| Crystal | Symmetry | System | Theory | Electron affinity (EA) [eV] |
|---|---|---|---|---|
| tetragonal ordered InAs₀.₂Sb₀.₈ | I4̄ | (100) surface, 15.2 Å film | HSE06 | 3.45 |